First-principles data

compound	space group	method	E_form [eV atom⁻¹]
Rb3Cu2I5	Immm	r²SCAN+rVV10	-1.26
PdPt5Ag2	Immm	PET-MAD-S 1.6 (machine-learned potential)	-0.03